Compound, Space group, System, Method, Atomic volume [Å³/atom]
Hf2ZrTi2N5, I4/mmm, +0.75% biaxial strain in the (001) plane, GGA-PBEsol, 10.9
GeSi5C6, P31m, -, PET-OMat-S (machine-learned potential), 10.8